Computed values

Compound & Symmetry & Method & Result \\
\hline
SnSiO4 & F-43m & r2SCAN & computed band gap 3.79 eV \\
Li2SbNbO6 & R-3 & PBE & lowest optical phonon at the zone centre (negative if imaginary) 105.3 cm⁻¹ \\